Nb2Se5 (C2/m); PBEsol+DMFT; maximum long-time d-shell magnetic moment in the paramagnetic phase: 0.013 Bohr magnetons; largest instantaneous d-shell magnetic moment: 1.675 Bohr magnetons; quasiparticle mass enhancement 1/Z: 1.030
BaSrCa2Sb2O (I4mm); PBEsol; Debye temperature from elastic wave velocities: 269.5 K
AlZnNiLa (R3m); PET-OMat-S (machine-learned potential); K_0: 71 GPa
MoPt (Pmma); RPA@r2SCAN (remark: doubtful: it includes the strain energy of another functional's geometry); E_f: -0.38 eV atom⁻¹
CuIrW2 (I4/mmm); HSE06; density of states N(E) averaged over approximately E_F ± 0.2 eV: 0.737 states/eV per atom; average band velocity magnitude at E_F: 4.255 10⁵ m/s; elastic constant C11: 330.5 GPa; elastic constant C12: 337.5 GPa; elastic constant C13: 231.4 GPa; elastic constant C33: 425.4 GPa
AlPt4Ba (F-43m); PET-OMat-S (machine-learned potential); E_f: -0.44 eV atom⁻¹
MnRh (Pm-3m); LDA; magnetic moment: 2.01 Bohr magnetons per atom
Zn4CdSe4Te (R3m); PBEsol (remark: without LO-TO splitting); highest-frequency Γ mode without LO–TO splitting: 229 cm^-1